Within DFT (r2SCAN), a complex of a Si atom occupying a Hf lattice site and an O interstitial in HfO2 [Pca2_1] (charge 0, C1 symmetry, local vibrational mode: the only one, mainly a stretch of O-O) (remark: its lab check passed, but had no case like this; the structure may be metastable in r2SCAN) is found to have a harmonic wavenumber of 1027 cm⁻¹, an ω_harm (¹⁶O→¹⁸O at defect O) of 997 cm⁻¹ and a harmonic wavenumber ν̃ with oxygen-18 substituted for one oxygen-16 atom at a distance of 1.43 Å from the defect's oxygen of 1002 cm⁻¹.
A complex of a Li atom occupying a Ga lattice site and a Si atom occupying a Ga lattice site in β-Ga2O3 (charge +1, at a 4-fold site of Ga, C1 symmetry, local vibrational mode: the highest of 3, mainly a stretch of O-Si) was studied in HSE06 at r2SCAN's lattice (remark: its lab check passed, but had no case like this), where its harmonic wavenumber equals 990 cm⁻¹.
The band of the scissor of CH2 bonded to C and N (mixed with the antisymmetric deformation of CH3 bonded to C; 3 modes per cell) at the reacting site after the step Si-H* + Hf(NEt2)4 → Si-Hf(NEt2)3* + HNEt2 on H-passivated Si(100)-2×1 surface made up of H–Si–Si–H dimers (simulation cell of 1.2 nm²) was studied in DFT (PBEsol) (remark: the product may have lower forms), where its ω_harm (intensity-weighted mean) equals 1430 cm⁻¹.
A loss peak (mostly the C-H stretch of CH bonded to two C and Hf) in the infrared difference spectrum (after less before, reacting groups only, field normal to the surface, 20 cm-1 line width) of the step O-Hf(C5H5)2Cl* + H2O → O-Hf(C5H5)2(OH)* + HCl (earlier: HfCp2Cl2 binds at O-H and loses Cl as HCl) on OH-terminated α-cristobalite SiO2(101) with 4.9 single Si-OH groups per nm² (simulation cell of 1.6 nm²) was studied in r2SCAN+rVV10 (remark: such values missed their lab check in r2SCAN+rVV10; the product may have lower forms), where its harmonic wavenumber equals 3266 cm⁻¹.
The band of the skeletal bend at N bonded to two C and Si (mixed with the torsion of CH3 bonded to C; skeletal bend at CH2 bonded to C and N; the lower in wavenumber of 2 such; one mode per cell) at the reacting site before the step O-H* + O-SiH2(NEt2)* → (O)2SiH2* + HNEt2 (earlier: SiH2(NEt2)2 binds at O-H and loses NEt2 as HNEt2) on amorphous InGaZnO4 slab bearing 6.9 OH per square nanometer of surface (simulation cell of 1.2 nm²) was studied in rev-vdW-DF2 (remark: such values missed their lab check in r2SCAN+rVV10; one small patch, and a learned potential made the glass), where its harmonic wavenumber equals 301 cm⁻¹.
Sn on Ga's site next to interstitial F in wurtzite GaN [P63mc] (charge 0, Cs symmetry, local vibrational mode: the 3rd highest of 6, mostly of atoms other than the defect's F) was studied in RPBE at r2SCAN's lattice (remark: may lie within the host's longitudinal optical band), where its harmonic wavenumber equals 776 cm⁻¹.
Within r2SCAN+rVV10, the band of the umbrella of CH3 bonded to N (mixed with the antisymmetric deformation of CH3 bonded to N; 6 modes per cell) at the reacting site after the step C-H* + Hf(NMe2)4 → C-Hf(NMe2)3* + HNMe2 on diamond(111), with one H on each top C atom (0.9 nm² cell) (remark: the product may have lower forms) is found to have an ω_harm (intensity-weighted mean) of 1440 cm⁻¹ and a harmonic wavenumber with deuterium substituted for hydrogen of 1090 cm⁻¹.
Within HSE06 at r2SCAN's lattice, a complex of antisite C on the Si sublattice and a Ga atom occupying a Si lattice site in 4H-SiC [P6_3mc] (4H polytype, charge 0, Cs symmetry, local vibrational mode: the 2nd highest of 3, in a phonon gap) (remark: its lab check passed, but had no case like this) is found to have a harmonic wavenumber of 715 cm⁻¹.
The band of the skeletal bend at CH bonded to two C and two W (mixed with the skeletal bend at C bonded to two C, N and two W; one mode per cell) at the reacting site after the step aniline → NHPh* + H* (aniline dissociates at a bond to H) on bare (110)-oriented W (simulation cell of 1.1 nm²) was studied in rev-vdW-DF2 (remark: such values missed their lab check in r2SCAN+rVV10; the product may have lower forms), where its harmonic wavenumber equals 543 cm⁻¹.
A complex of an O vacancy and a H interstitial in zircon (ZrSiO4) (charge -3, C1 symmetry, local vibrational mode: the 3rd highest of 3, in a phonon gap) was studied in HSE06 at r2SCAN's lattice (remark: its lab check passed, but had no case like this; may lie within the host's longitudinal optical band), where its harmonic wavenumber equals 684 cm⁻¹.
The band of the antisymmetric C-H stretch of CH2 bonded to C and N (the lower in wavenumber of 2 such; one mode per cell) at the reacting site after the step Hf(NEtMe)4 → Hf(NEtMe)3* + NEtMe* on bare Ge(100), with buckled dimers (p(2×2)) (1.3 nm² cell) was studied in r2SCAN+rVV10 (remark: the product may have lower forms), where its harmonic wavenumber equals 2955 cm⁻¹, its anharmonic wavenumber ν̃_anh (Morse approximation) equals 2819 cm⁻¹ and its harmonic wavenumber with deuterium substituted for hydrogen equals 2190 cm⁻¹.
Within DFT (r2SCAN), N on O's site next to Sr on La's site in hexagonal La2O3 [P-3m1] (charge +3, at a 4-fold site of O, C1 but nearly Cs symmetry, local vibrational mode: the 2nd highest of 3, an asymmetric O-N-O stretch) (remark: its lab check passed, but had no case like this) is found to have a harmonic wavenumber of 888 cm⁻¹ and a harmonic LVM frequency (defect nitrogen as ¹⁵N instead of ¹⁴N) of 870 cm⁻¹.